According to transition-state theory on r2SCAN+rVV10, tricarbonyl(1,3-cyclohexadiene)ruthenium adsorbed on a full inhibitor layer of acetic acid (bound by AcOH + OH* → C2H3O2* + H2O; 0.7 per nm²) on methylated amorphous SiO2 with 2.8 Si-CH3/nm² and 1.4 OH/nm² (model of SiOCH) (lateral cell area 1.45 nm², under 10 Pa of gas) (remark: not checked against measurements; one patch of a glass that a learned potential made; the slab may have a lower form; with estimated vibrations) has a log10(equilibrium coverage) of the molecularly adsorbed species at 250 °C, as a fraction of sites and with reactions neglected of -9.3. According to transition-state theory on HSE06-D3(BJ)//r2SCAN+rVV10, H2 adsorbed on a full inhibitor layer of (dimethylamino)trimethylsilane (bound by SiMe3(NMe2) + H* → SiC3H9* + C2H7N; 3.4 per nm²) on amorphous TiO2 surface with an OH density of 4.1 nm⁻² (lateral cell area 1.46 nm², under 10 Pa of gas) (remark: r2SCAN+rVV10 missed its lab check on layers' densities and losses; one patch of a glass that a learned potential made) has a log10(equilibrium coverage) of the molecularly adsorbed species at 250 °C, as a fraction of sites and with reactions neglected of -8.0. According to transition-state theory on ωB97M-V//r2SCAN+rVV10, HfCl4 adsorbed on a full inhibitor layer of bis(dimethylamino)dimethylsilane (bound by SiMe2(NMe2)2 + H* → SiC4H12N* + C2H7N; 1.8 per nm²), less one molecule per cell, on amorphous Al2O3 surface with an OH density of 7.2 nm⁻² (lateral cell area 1.11 nm², under 10 Pa of gas) (remark: not checked against measurements; one patch of a glass that a learned potential made; the slab has a lower form; with estimated vibrations) has a log10(equilibrium coverage) of the molecularly adsorbed species at 250 °C, as a fraction of sites and with reactions neglected of 0.0. At the transition-state theory on HSE06-D3(BJ)//r2SCAN+rVV10 level, MoO2Cl2 adsorbed on a full inhibitor layer of acetic acid (bound by AcOH + OH* → C2H3O2* + H2O; 4.5 per nm²), less one molecule per cell, on hydroxylated m-ZrO2(-111) slab carrying 4.5 bridging OH per nm² (lateral cell area 1.33 nm², under 10 Pa of gas) (remark: not checked against measurements; with estimated vibrations) shows a log10(equilibrium coverage) of the molecularly adsorbed species at 400 °C, as a fraction of sites and with reactions neglected of 0.0. At the transition-state theory on r2SCAN+rVV10 level, HfCl4 adsorbed on a full inhibitor layer of pivalic acid (bound by tBuCOOH → C5H9O2* + ½ H2; 3.8 per nm²) on Ru (0001), bare (lateral cell area 1.57 nm², under 10 Pa of gas) (remark: not checked against measurements; with estimated vibrations) shows a log10(equilibrium coverage) of the molecularly adsorbed species at 250 °C, as a fraction of sites and with reactions neglected of -7.9. At the transition-state theory on optB88-vdW//r2SCAN+rVV10 level, HfCl4 adsorbed on a full inhibitor layer of diethyl disulfide (bound by Et2S2 → 2 C2H5S*; 2.7 per nm²), less one molecule per cell, on W (110), bare (lateral cell area 1.48 nm², under 10 Pa of gas) (remark: not checked against measurements; it binds more strongly between the inhibitors; with estimated vibrations) shows a log10(equilibrium coverage) of the molecularly adsorbed species at 250 °C, as a fraction of sites and with reactions neglected of -6.6. At the transition-state theory on rev-vdW-DF2//r2SCAN+rVV10 level, H2 adsorbed on Cu (111), bare (lateral cell area 0.88 nm², under 10 Pa of gas) (remark: this method missed its lab check on desorption) shows a log10(equilibrium coverage) of the molecularly adsorbed species at 250 °C, as a fraction of sites and with reactions neglected of -6.7. According to transition-state theory on optB88-vdW//r2SCAN+rVV10, H2 adsorbed on MoCl5-reacted AlN(0001) (N-H* → N-MoCl4*, HCl byproduct) with an initial termination of NH2 on 3/4 and NH3 on 1/4 of the top Al sites (lateral cell area 1.00 nm², under 10 Pa of gas) (remark: not checked against measurements; the polar slab has an unscreened field; the precursor's own reaction is doubtful) has a log10(equilibrium coverage) of the molecularly adsorbed species at 250 °C, as a fraction of sites and with reactions neglected of -7.6. At the transition-state theory on rev-vdW-DF2//r2SCAN+rVV10 level, tricarbonyl(trimethylenemethane)ruthenium adsorbed on a full inhibitor layer of hexafluoroacetylacetone (enol) (bound by Hhfac + NH2* → C5HO2F6* + NH3; 1.7 per nm²) on NH2/NH-terminated amorphous Si3N4 (4.3 NH2/nm², 4.3 NH/nm²) (lateral cell area 1.16 nm², under 10 Pa of gas) (remark: not checked against measurements; one patch of a glass that a learned potential made; the slab has a lower form; with estimated vibrations) shows a log10(equilibrium coverage) of the molecularly adsorbed species at 250 °C, as a fraction of sites and with reactions neglected of -10.3. At the transition-state theory on optB88-vdW//r2SCAN+rVV10 level, tricarbonyl(trimethylenemethane)ruthenium adsorbed on a full inhibitor layer of bis(dimethylamino)dimethylsilane (bound by SiMe2(NMe2)2 + H* → SiC4H12N* + C2H7N; 3.1 per nm²) on amorphous Ta2O5 with 4.7 OH per nm² (1.27 nm² cell, gas at 10 Pa) (remark: not checked against measurements; one patch of a glass that a learned potential made; the slab has a lower form; with estimated vibrations) shows a log10(equilibrium coverage) of the molecularly adsorbed species at 250 °C, as a fraction of sites and with reactions neglected of -8.9. According to transition-state theory on optB88-vdW//r2SCAN+rVV10, benzotriazole adsorbed on pristine TiN(100) (lateral cell area 1.16 nm², under 10 Pa of gas) (remark: not checked against measurements) has a log10(equilibrium coverage) of the molecularly adsorbed species at 250 °C, as a fraction of sites and with reactions neglected of -0.2. According to transition-state theory on rev-vdW-DF2//r2SCAN+rVV10, (cyclopentadienyl)tris(dimethylamido)hafnium adsorbed on a full inhibitor layer of butylphosphonic acid (bound by BuPO3H2 + OH* → PC4H10O3* + H2O; 3.3 per nm²), less one molecule per cell, on amorphous HfO2 surface with an OH density of 6.7 nm⁻² (lateral cell area 1.19 nm², under 10 Pa of gas) (remark: not checked against measurements; one patch of a glass that a learned potential made; with estimated vibrations) has a log10(equilibrium coverage) of the molecularly adsorbed species at 250 °C, as a fraction of sites and with reactions neglected of -6.0. According to transition-state theory on r2SCAN+rVV10, tetrakis(dimethylamido)hafnium adsorbed on a full inhibitor layer of butylphosphonic acid (bound by BuPO3H2 → PC4H10O3* + ½ H2; 5.9 per nm²) on bare Mo(110) (1.54 nm² cell, gas at 10 Pa) (remark: not checked against measurements; with estimated vibrations) has a log10(equilibrium coverage) of the molecularly adsorbed species at 250 °C, as a fraction of sites and with reactions neglected of -10.8. At the transition-state theory on r2SCAN+rVV10 level, HfI4 adsorbed on Pt (111), bare (lateral cell area 1.07 nm², under 10 Pa of gas) (remark: its electronic state is in doubt) shows a log10(equilibrium coverage) of the molecularly adsorbed species at 250 °C, as a fraction of sites and with reactions neglected of 0.0.